DFT results

Ga3AlN2As2 in Cm, No. 8 / GGA-PBEsol / lowest optical phonon at the zone centre (negative if imaginary) 56.59 cm⁻¹
Pd2InAl in Fm-3m, No. 225 / HSE / calculated band gap 0.00 eV
magnesium cyanamide in R-3m, No. 166, +0.5% biaxial strain parallel to (11-20) / GGA-PBEsol / volume 10.9 Å³/atom
Mg3Zn4O7 in R3m, No. 160, +3% biaxial strain parallel to (0001), zero out-of-plane strain / r2SCAN+D3(BJ)-ATM / mean electronic relative permittivity 3.698 / long-wavelength refractive index (mean over directions) 1.923
Ba10LaMg in I4/mmm, No. 139 / MACE-MPA-0 (machine-learned potential) (remark: doubtful: it relaxed to a cell whose proportions differ from the given one's by over 8%) / shear modulus (Hill average) 5.63 GPa / Young's modulus (Hill average) 14.63 GPa / elastic constant C11 20.63 GPa / elastic constant C12 5.23 GPa / elastic constant C13 10.52 GPa / elastic constant C33 16.06 GPa
Li2Pd3Zn in P4/mmm, No. 123 / HSE / lowest optical phonon at the zone centre (negative if imaginary) 78.56 cm⁻¹
Hg3ZnSTe3 in R3m, No. 160, -1.2% biaxial strain parallel to (11-20) / HISS / volume 30.1 Å³/atom
In2GaAl2N5 in I-4m2, No. 119 / DFT-LDA (remark: doubtful) / mean electronic relative permittivity 6.467 / long-wavelength refractive index (mean over directions) 2.543